Simulation summary

At the r2SCAN, of the electrons alone, at long wavelengths level, orthorhombic KHCO2 [Cmcm] shows a refractive index n of 1.478 and a birefringence of 0.171.